Calculated properties

Crystal, System, Theory, Result
Ti(CH3)3F···Al(CH3)2F product complex formed by gas-phase ligand exchange between Ti(CH3)2F2 and Al(CH3)3, spin singlet, ωB97X-D3(BJ), entropy relative to the separated reactants at 298 K and 1 bar -171.6 J/(mol K); additional inter-reactant F–Al bond distance 1.81 angstrom; Mayer bond order of the additional F–Al bond between the two reactants 0.59; net Hirshfeld charge on the first reactant moiety -0.05 e
InH3···AlH2F product complex formed by gas-phase ligand exchange between InH2F and AlH3, spin singlet, ωB97X-D3(BJ), entropy relative to the separated reactants at 298 K and 1 bar -141.4 J/(mol K); additional inter-reactant In–Al bond distance 2.74 angstrom; Mayer bond order of the additional In–Al bond between the two reactants 0.32; additional inter-reactant In–H bond distance 1.94 angstrom; Mayer bond order of the additional In–H bond between the two reactants 0.38; net Hirshfeld charge on the first reactant moiety -0.07 e
the reactant complex of the gas-phase reaction HfCp2Cl2 + cyclo[OSiH2OSiH2OSiH2] → Hf(OSiH2OSiH2OSiH2(cyclo[CHCHCHCHCH]))CpCl2, singlet; second reactant: a molecular model of a siloxane ring of three Si; surface modeled: silica, ωB97X-D3(BJ), entropy relative to the separated reactants at 298 K and 1 bar -169.3 J/(mol K); net Hirshfeld charge on the first reactant moiety 0.10 e
product complex of the gas-phase reaction Hf(N(CH3)2)3Cp + HOSiH2OSiH2OH → Hf(OSiH2OSiH2OH)(N(CH3)2)2Cp + HN(CH3)2, singlet; path: direct proton transfer from the second OH; second reactant: a molecular model of a pair of neighbouring silanols; surface modeled: silica, ωB97X-D3(BJ), entropy relative to the separated reactants at 298 K and 1 bar -244.9 J/(mol K); net Hirshfeld charge on the first reactant moiety 0.36 e
ligand-exchange intermediate for ScBr3(g) + Ga(CH3)3(g) → Sc(CH3)Br2(g) + Ga(CH3)2Br(g), "singlet state, after bond formation but before bond cleavage", ωB97X-D3(BJ), entropy relative to the separated reactants at 298 K and 1 bar -177.2 J/(mol K); net Hirshfeld charge on the first reactant moiety -0.11 e
encounter complex for gas-phase conversion of Ga(C2H5)3 and SiCl(CH3)3 into Ga(C2H5)2Cl and Si(CH2CH3)(CH3)3 by ligand exchange, spin singlet, ωB97X-D3(BJ), entropy relative to the separated reactants at 298 K and 1 bar -172.0 J/(mol K); net Hirshfeld charge on the first reactant moiety -0.19 e
GaBrF2···BBr2F product complex formed by gas-phase ligand exchange between GaF3 and BBr3, spin singlet, ωB97X-D3(BJ), entropy relative to the separated reactants at 298 K and 1 bar -130.1 J/(mol K); net Hirshfeld charge on the first reactant moiety -0.08 e
reactant complex for gas-phase oxidative addition of Cl2 to RhCl(CO)2 to give RhCl3(CO)2, spin singlet, ωB97X-D3(BJ), entropy relative to the separated reactants at 298 K and 1 bar -145.3 J/(mol K); net Hirshfeld charge on the first reactant moiety -0.16 e
entrance complex for the Pt(CH2)(CH3)(CO)2 + HCl abstraction channel of the gas-phase Cl + Pt(CH3)2(CO)2 reaction, doublet state, ωB97X-D3(BJ), entropy relative to the separated reactants at 298 K and 1 bar -112.8 J/(mol K); additional inter-reactant Pt–Cl bond distance 2.46 angstrom; Mayer bond order of the additional Pt–Cl bond between the two reactants 0.73; net Hirshfeld charge on the first reactant moiety 0.33 e; α minus β electron population on the first reactant's atoms 0.66
reactant complex of the gas-phase abstraction Si(CH3)3(N(CH3)2) + Cl → Si(CH3)3(N(CH2)(CH3)) + HCl, doublet state, ωB97X-D3(BJ), entropy relative to the separated reactants at 298 K and 1 bar -125.6 J/(mol K); additional inter-reactant N–Cl bond distance 2.40 angstrom; Mayer bond order of the additional N–Cl bond between the two reactants 0.42; net Hirshfeld charge on the first reactant moiety 0.28 e; α minus β electron population on the first reactant's atoms 0.48
Al(C2H5)2(CH3)···Zn(C2H5)(CH3) product complex formed by gas-phase ligand exchange between Al(C2H5)(CH3)2 and Zn(C2H5)2, spin singlet, ωB97X-D3(BJ), entropy relative to the separated reactants at 298 K and 1 bar -203.0 J/(mol K); additional inter-reactant C–Zn bond distance 2.20 angstrom; Mayer bond order of the additional C–Zn bond between the two reactants 0.46; net Hirshfeld charge on the first reactant moiety -0.03 e
TaH2F3···AlH2F product complex formed by gas-phase ligand exchange between TaHF4 and AlH3, spin singlet, ωB97X-D3(BJ), entropy relative to the separated reactants at 298 K and 1 bar -142.4 J/(mol K); additional inter-reactant Ta–Al bond distance 2.89 angstrom; Mayer bond order of the additional Ta–Al bond between the two reactants 0.24; additional inter-reactant Ta–H bond distance 1.91 angstrom; Mayer bond order of the additional Ta–H bond between the two reactants 0.50; additional inter-reactant F–Al bond distance 1.80 angstrom